DFT results

aminated monoclinic HfO2(001) with 3.8 × 10¹⁴ cm⁻² bridging NH2 and 3.8 × 10¹⁴ cm⁻² bridging OH, reaction O-H* + Hf(NMe2)4 → O-Hf(NMe2)3* + HNMe2 (Hf(NMe2)4 = tetrakis(dimethylamido)hafnium), 10 Pa gas pressure, 1.06 nm² cell | transition-state theory on optB88-vdW//r2SCAN+rVV10 (remark: r2SCAN+rVV10 missed its lab check on sticking probabilities; a lower path may exist; crowded by its periodic images; the slab has a lower form) | log10 of the net rate per site in s⁻¹, ignoring competing reactions (150 °C) 4.1 | log10 of the net rate per site in s⁻¹, ignoring competing reactions (250 °C) 4.0 | log10 of the net rate per site in s⁻¹, ignoring competing reactions (350 °C) 2.9 | log10 of the net rate per site in s⁻¹, ignoring competing reactions (450 °C) 1.7
bare W(110) slab, reaction [C8H17S]* + HfCl4 → Cl* + [C8H17S]HfCl3* at a full inhibitor layer of 1-octanethiol (bound by OctSH → C8H17S* + ½ H2; 6.1 per nm²), less one molecule per cell,, 1.48 nm² of surface per supercell | optB88-vdW//r2SCAN+rVV10 (remark: not checked against measurements) | reaction energy (from the separated reactants to the adsorbed products) 0.15 eV | reaction energy (from the separated reactants to the separated products) 2.77 eV
bare TiN(100), reaction [C6H5N]H* + AlH3(NMe3) → [C6H5N]AlH2(NMe3)* + H2 (AlH3(NMe3) = trihydrido(trimethylamine)aluminium) at a full inhibitor layer of aniline (bound by aniline → C6H6N* + ½ H2; 4.5 per nm²), 1.78 nm² cell, gas at 10 Pa | transition-state theory on optB88-vdW//r2SCAN+rVV10 (remark: not checked against measurements; its electronic state is in doubt; with estimated vibrations) | Arrhenius activation energy of the reaction from the adsorbed state (250 °C) 2.23 eV | log10 of the rate constant of the reaction from the adsorbed state in s⁻¹ (250 °C) -9.0
bare Ru(0001) slab, reaction Al(iBu)3 → Al(iBu)2* + iBu* (Al(iBu)3 = triisobutylaluminium) at a full inhibitor layer of butanethiol (bound by BuSH → C4H9S* + ½ H2; 5.7 per nm²), 10 Pa gas pressure, 1.57 nm² cell | transition-state theory on rev-vdW-DF2//r2SCAN+rVV10 (remark: not checked against measurements; a surface atom is drawn up, over an unknown barrier; from a constrained structure, not a true saddle; the final products' energy is unknown; the top may be a constrained point on the way into the layer; with estimated vibrations) | log10 of the net rate per site in s⁻¹, ignoring competing reactions (150 °C) -82.5 | log10 of the net rate per site in s⁻¹, ignoring competing reactions (250 °C) -67.2 | log10 of the net rate per site in s⁻¹, ignoring competing reactions (350 °C) -56.8
methylated a-SiO2 representing SiOCH, with surface densities of 2.8 nm⁻² for Si-CH3 and 1.4 nm⁻² for OH, H2 adsorbed on a full inhibitor layer of butanoic acid (bound by nPrCOOH + OH* → C4H7O2* + H2O; 0.7 per nm²), 1.45 nm² of surface per supercell | ωB97M-V//r2SCAN+rVV10 (remark: r2SCAN+rVV10 missed its lab check on layers' densities and losses; one patch of a glass that a learned potential made; the slab may have a lower form) | molecular adsorption energy (negative if bound) -0.11 eV